1. Ca-W co-doped m-ZrO2 (P21/c), 3.12 cat% Ca and 3.12 cat% W, stress-free, one quasi-random Zr30CaWO64 cell: r2SCAN+rVV10 mean Z* of Ca 2.55 e, mean Z* of Zr 5.32 e, mean Z* of W 6.81 e, mean Z* of O -2.64 e